Calculated properties

compound  space group  case  theory  remark  lattice thermal conductivity suppression (1 − κL/κL,0) at 300 K [%]  Δ(1/κ) at 300 K [m K/kW]
α-aluminium oxide  R-3c  substitutional Zr impurity at the Al site, charge +1, no free-carrier scattering, 1e20 defects/cm³, averaged over directions  HSE06 (partly with r2SCAN force constants) + T-matrix and Boltzmann transport  the same calculation in r2SCAN missed its lab check on dopants that give free carriers; the defect's scattering is probably a little low  26  9.3